First-principles data

Calculations on the ytterbium ruthenium sulfide YbRuS₃ (Pnma, orthorhombic) with DFT (PBEsol) yield a bulk modulus B0 of 100 GPa.
With rev-vdW-DF2, we obtain for SbSiSe (P4/nmm, tetragonal) a mean atomic volume of 22.6 Å^3/atom.
With DFT-LDA, we obtain for Hf3SSe3Te2 (Cm) (-1.5% uniaxial strain along [010]) a N(E) within ~0.2 eV of EF of 0.130 states/eV per atom.
Calculations on the Nb-Ag compound NbAg₂ (P6/mmm, hexagonal) with HSE06 hybrid DFT yield a N(E) within ~0.2 eV of EF of 0.207 states/eV per atom and a Fermi-surface average of vF of 6.557 10⁵ m/s.